Calculated properties

When the reaction SiH3SiH2* → SiH3* + SiH2* on Mo(110) is calculated with r²SCAN+rVV10//rev-vdW-DF2 (remark: not checked against measurements), the reaction energy (each species adsorbed separately) is -1.89 eV.

We ran PBE0-D3(BJ) on r²SCAN+rVV10 geometries on the reaction Si-O + H2S → Si-SH + H-O of one molecule with one Si-O bond in organosilicate glass (SiCOH) with CH3/Si = 2/3 (Si27C18O45H54 model) (for one 1.63 Å Si–O bond chosen for its low-energy transition state, attacked Si coordinated by 4 O, leaving O by 2 Si, Si–O–Si angle 126°) (remark: the same calculation in r2SCAN+rVV10 missed its lab check on reaction energies; the glass is a bond-switching model) and found that its reaction energy (from the free gas and the empty glass, negative if favourable) is 0.10 eV.

We ran HSE06-D3(BJ)//r²SCAN+rVV10 on the etch step (*Si)SiI3 → *SiI + SiI2(g) (SiI2 leaving) on H/Si(111) at a coverage of one H on every top-layer Si atom (in-plane cell area of 1.15 nm²) (remark: r2SCAN+rVV10 missed its lab check on desorption) and found that its reaction energy (to the separated products) is 1.89 eV.

We ran HSE06-D3(BJ)//r²SCAN+rVV10 on the reaction O-[C3H9Si]* + Hf(NMe2)4 → O-Hf(NMe2)3* + [C3H9Si]NMe2 (Hf(NMe2)4 = tetrakis(dimethylamido)hafnium) at a full inhibitor layer of (dimethylamino)trimethylsilane (bound by SiMe3(NMe2) + H* → SiC3H9* + C2H7N; 2.0 per nm²) on β-Si3N4(0001) with 6.0 OH and 6.0 NH per nm² (1.50 nm² cell) (remark: not checked against measurements; the slab has a lower form) and found that its reaction energy (from the separated reactants to the adsorbed products) is 1.22 eV and its reaction energy (from the separated reactants to the separated products) is -0.75 eV.

We ran r²SCAN+rVV10//rev-vdW-DF2 on CH3C(C)OH(ads) → CH3C(C)O(ads) + H(ads) on the Ru(0001) surface (remark: not checked against measurements) and found that its reaction energy (each species adsorbed separately) is -0.28 eV.

We ran optB88-vdW//rev-vdW-DF2 on the reaction Hf(Cp)* → Hf* + (Cp)* on Hf/N-terminated HfN(100) (remark: this method puts whole depositions too far uphill; the program warned about an electronic state) and found that its reaction energy (each species adsorbed separately) is 0.98 eV.

When the reaction TiF* → Ti* + F* on Si-terminated C54-TiSi2(111) precovered with 8.8 Si per nm² (A = 1.36 nm²) is calculated with optB88-vdW//rev-vdW-DF2 (remark: this method puts whole depositions too far uphill), the reaction energy (each species adsorbed separately) is 0.75 eV.

When the reaction Ta((CH3)3CN)(N(CH3)2)* → Ta((CH3)3CN)* + N(CH3)2* on N-terminated ε-TaN(10-11) is calculated with optB88-vdW//rev-vdW-DF2 (remark: this method puts whole depositions too far uphill), the reaction energy (each species adsorbed separately) is 0.39 eV.

When the loss of one H atom from adsorbed CH2CHCHCCCH2 to the Al/Ir-terminated IrAl(110) surface, leaving CH2CCCHCHCH* and H* is calculated with rev-vdW-DF2 (remark: not checked against measurements), the reaction energy (each species adsorbed separately) is -0.02 eV.

We ran optB88-vdW//rev-vdW-DF2 on the dissociation of adsorbed Si3H8 into adsorbed SiH3SiH2SiH2 and H on Ni/Si-terminated NiSi(111) at a preadsorbed Si coverage of 2.6 nm⁻² (A = 1.16 nm²) (remark: not checked against measurements) and found that its reaction energy (each species adsorbed separately) is -0.76 eV.

We ran RPBE//rev-vdW-DF2 on NH* + O* → OH* + N* on the Si-terminated IrSi(011) surface (b < a < c) (remark: not checked against measurements) and found that its reaction energy (each species adsorbed separately) is -0.43 eV.

When the reaction [C4H11O3Si]* + Ru(tmm)(CO)3 → [C4H11O3Si]Ru(tmm)(CO)2* + CO (Ru(tmm)(CO)3 = tricarbonyl(trimethylenemethane)ruthenium) at a full inhibitor layer of butyltrihydroxysilane (bound by Si(nBu)(OH)3 → SiC4H11O3* + H*; 2.8 per nm²) on methylated a-SiO2 (SiOCH model) with 2.8 Si-CH3 and 1.4 OH per nm² (supercell area of 1.45 nm²) is calculated with optB88-vdW//r²SCAN+rVV10 (remark: not checked against measurements; one patch of a glass that a learned potential made; the slab may have a lower form), the reaction energy (from the separated reactants to the adsorbed products) is 0.56 eV and the reaction energy (from the separated reactants to the separated products) is 0.76 eV.